At the PW6B95-D3(BJ)//ωB97X-D3(BJ) level, the gas-phase ligand exchange Pt(CH3)3Cp + GeH4 → PtH(CH3)2Cp + GeH3CH3 (remark: not checked against measurements; part of the path wasn't followed, so the barrier may be higher) shows an enthalpy of activation at 298 K (singlet pathway, from separated reactants) of 148.8 kJ mol⁻¹. At the ωB97M-V//ωB97X-D3(BJ) level, the gas-phase ligand exchange Ti(N(CH3)2)3Cp + AlCl3 → Ti(N(CH3)2)2CpCl + Al(N(CH3)2)Cl2 (remark: not checked against measurements; the saddle lies below the separated products) shows an enthalpy of activation at 298 K (singlet pathway, from separated reactants) of -130.2 kJ mol⁻¹. According to r2SCAN-D4//ωB97X-D3(BJ), the protonolysis channel of the gas-phase AlH(CH3)2 + (CH3)2NNH2 reaction leading to Al(CH3N(CH3)NH)(CH3)2 + H2 (remark: the same calculation in ωB97M-V missed its lab check on activation energies) has an enthalpy of activation at 298 K (singlet pathway, from separated reactants) of -25.4 kJ mol⁻¹. At the PW6B95-D3(BJ)//ωB97X-D3(BJ) level, the gas-phase abstraction Ni(EtCp)2 + F → Ni(cyclo[C(CHCH3)CHCHCHCH])(EtCp) + HF (remark: the same calculation in ωB97M-V missed its lab check on activation energies) shows an enthalpic barrier at 298 K from infinitely separated reactants along the doublet reaction path of -174.7 kJ mol⁻¹. According to PBE0-D3(BJ)//ωB97X-D3(BJ) (ωB97X-V for some structures), the gas-phase reaction MoO2Br2 + Si(OH)3(Si(OH)3) → MoO2(Si(OH)3)Br + SiBr(OH)3 (second reactant: a molecular model of an oxygen vacancy, which is an Si-Si bond; surface modeled: silica) (remark: not checked against measurements; another of the model's groups binds in the highest saddle, which may lie too low; a far lower saddle may exist) has an enthalpy of activation at 298 K (singlet pathway, from separated reactants) of 81.2 kJ mol⁻¹. At the PBE0-D3(BJ)//ωB97X-D3(BJ) level, the gas-phase protolysis Rh(EtCp)(CO)2 + HCOOH → Rh(HCOO)(CO)2 + EtCpH (EtCpH: 1-ethylcyclopentadiene) (remark: the same calculation in ωB97M-V missed its lab check on activation energies; part of the path wasn't followed, so the barrier may be higher) shows an enthalpy of activation at 298 K (singlet pathway, from separated reactants) of 80.9 kJ mol⁻¹. According to PW6B95-D3(BJ)//ωB97X-D3(BJ), the gas-phase reaction Rh(Me-amd)(CO)2 + F → Rh(CH3NC(CH3)NCH2)(CO)2 + HF (Me-amd: N,N'-dimethylacetamidinate) (remark: the same calculation in ωB97M-V missed its lab check on activation energies; a lower saddle may exist) has an enthalpic barrier at 298 K from infinitely separated reactants along the doublet reaction path of -132.8 kJ mol⁻¹. At the ωB97M-V//ωB97X-D3(BJ) level, the gas-phase oxidative addition Rh(EtCp) + HI → RhH(EtCp)I (remark: this method missed its lab check on activation energies) shows a transition-state enthalpy relative to the separated reactants at 298 K for the triplet pathway of -62.9 kJ mol⁻¹.